DFT results

Hf3SiN2 in P63/mmc by PBEsol -> bulk modulus 217 GPa